Simulation summary

DFT-r2SCAN run on VPd6Tl (P4/mmm) finished: N(E_F) with SOC = 0.56 per eV per atom
DFT-r2SCAN run on MgHfCo4 (F-43m) finished: N(E_F) with SOC = 1.14 per eV per atom, E_coh with spin-orbit coupling = 4.54 eV atom⁻¹
DFT-r2SCAN run on AgAu4 (Immm) finished: N(E_F) with SOC = 0.26 per eV per atom
DFT-r2SCAN run on Hf5In2C3 (R-3m) finished: N(E_F) with SOC = 0.22 per eV per atom
r2SCAN+rVV10 run on EuI3 (Cmcm) finished: N(E_F) with SOC = 1.23 per eV per atom
DFT-r2SCAN run on Pd6Pt2Au3 (P-1) finished: N(E_F) with SOC = 1.29 per eV per atom
DFT-r2SCAN run on Zr2Co2Ir2ZnAl (P-4m2) finished: N(E_F) with SOC = 0.30 per eV per atom, E_coh with spin-orbit coupling = 5.43 eV atom⁻¹
DFT-r2SCAN run on BaPt2Ge (Pnma) finished: N(E_F) with SOC = 0.45 per eV per atom
DFT-r2SCAN run on NiAu5Zn4 (P4/mmm) finished: N(E_F) with SOC = 0.33 per eV per atom
DFT-r2SCAN run on Ca3Co4Sn4 (I-43m) finished: N(E_F) with SOC = 0.80 per eV per atom
DFT-r2SCAN run on HfNbMn2 (I4/mmm) finished: N(E_F) with SOC = 0.50 per eV per atom, E_coh with spin-orbit coupling = 4.73 eV atom⁻¹
r2SCAN+rVV10 run on La8Ge3PTe4 (R-3m) finished: N(E_F) with SOC = 0.21 per eV per atom
DFT-r2SCAN run on Sc5Rh4Au (P4/mmm) finished: N(E_F) with SOC = 0.33 per eV per atom
DFT-r2SCAN run on Ti3MoAu (Cmcm) finished: N(E_F) with SOC = 0.65 per eV per atom
DFT-r2SCAN run on AcBeNpN3 (P21/m) finished: N(E_F) with SOC = 0.07 per eV per atom
DFT-r2SCAN run on Ba2Zn3Sb2O2 (I4/mmm) finished: N(E_F) with SOC = 0.03 per eV per atom